## tungsten carbide in P$\bar{6}$m2, V_C–Cl complex, Cl next to 6 W and 8 C
DFT-r2SCAN results
lowest of the three local vibrational mode energies of Cl (host atoms fixed): 54 meV
second-lowest of the three local vibrational mode energies of Cl (host atoms fixed): 54 meV
vibrational quantum hν of Cl in a rigid host (stiffest of three modes): 56 meV